| compound | case | functional | remark | result |
|---|---|---|---|---|
| fluorine-terminated silicon (100) in the 2×1 reconstruction (one F at each end of every dimer) | one impact of a neutral 25 eV Kr atom, normal incidence at 0 K, aimed 0.1 Å off the highest Si, the path missing an F 1.5 Å above the top by 0.59 Å and a top-level Si by 0.10 Å | r²SCAN molecular dynamics | one trajectory, not a mean | kinetic energy of the atoms that stay (at the run's end, after 597 fs) 4.23 eV; gain in potential energy (at the run's end, after 597 fs) 10.15 eV; energy carried off by the damping that stands for the surrounding solid (at the run's end, after 597 fs) 9.55 eV |
| β-Si3N4(0001) with 6.0 NH2 and 6.0 NH per nm², after 4.0 exchanges per nm² of NH2 for F | one impact of a neutral 50 eV Ar atom, incident along the normal, on a line that passes 1.43 Å from F 0.2 Å below the top and 1.64 Å from H 0.8 Å below the top, slab at 0 K | r²SCAN molecular dynamics | one trajectory, not a mean | kinetic energy of the atoms that stay (at the run's end, after 316 fs) 12.27 eV; gain in potential energy (at the run's end, after 316 fs) 18.79 eV; energy carried off by the damping that stands for the surrounding solid (at the run's end, after 316 fs) 19.52 eV |
| clean (-111) surface of monoclinic HfO₂ | one impact of a neutral 50 eV Xe atom, impacting along the normal, with in-plane distances of 0.80 Å from O (1.2 Å below the surface top) and 1.59 Å from Hf (1.2 Å below the surface top), at 0 K | r²SCAN molecular dynamics | one trajectory, not a mean | kinetic energy of the atoms that stay (at the run's end, after 573 fs) 8.19 eV; gain in potential energy (at the run's end, after 573 fs) 15.88 eV; energy carried off by the damping that stands for the surrounding solid (at the run's end, after 573 fs) 23.58 eV |
| pristine α-Al₂O₃(0001) | one impact of a neutral 25 eV Ar atom, incident along the normal, on a line that passes 0.74 Å from O 0.1 Å below the top and 1.36 Å from Al at the top, slab at 0 K | r²SCAN molecular dynamics | the total energy wasn't well conserved; one trajectory, not a mean | kinetic energy of the atoms that stay (at the run's end, after 216 fs) 7.42 eV; gain in potential energy (at the run's end, after 216 fs) 8.36 eV; energy carried off by the damping that stands for the surrounding solid (at the run's end, after 216 fs) 6.95 eV |
| graphite(0001) slab | one impact of a neutral 80 eV Ar atom, incidence angle 0° from the normal, aiming point displaced 0.1 Å from the centre of the widest gap between the outermost atoms, closest approach of the incident line 1.32 Å to one topmost C and 1.36 Å to another, substrate temperature 0 K | r²SCAN molecular dynamics | the whole top sheet rose, which only so small a cell allows; one trajectory, not a mean | kinetic energy of the atoms that stay (at the run's end, after 701 fs) 32.84 eV; gain in potential energy (at the run's end, after 701 fs) 28.87 eV; energy carried off by the damping that stands for the surrounding solid (at the run's end, after 701 fs) 19.70 eV |